First-principles data

DFT-r2SCAN gives MgMnSi [P4/nmm] a mass per unit volume of 3.56 g/cm^3, an energy above the convex hull of competing phases of 33 meV atom⁻¹, an atomization energy per atom of 3.45 eV per atom and a total DOS at the Fermi energy of 0.39 per eV per atom.
DFT-r2SCAN predicts that brownmillerite-type Sr₂Co₂O₅ [Ima2] has a mass per unit volume of 5.30 g/cm^3, an energy above the convex hull of competing phases of 35 meV atom⁻¹, an atomization energy per atom of 5.13 eV per atom and a total DOS at the Fermi energy of 0.19 per eV per atom.
r²SCAN+U+rVV10 gives CsMnCl3 [Pm-3m] a mass per unit volume of 3.70 g/cm^3 and an energy above the convex hull of competing phases of -18 meV atom⁻¹. In experiments on CsMnCl3 (CsMnCl3 I (rhombohedral, 9-layer), R-3m), the density is 3.48 g/cm³ (immersion).
r²SCAN+U predicts that trirutile LiFe₂F₆ [P4₂nm] has a mass per unit volume of 3.82 g/cm^3 and an energy above the convex hull of competing phases of -12 meV atom⁻¹.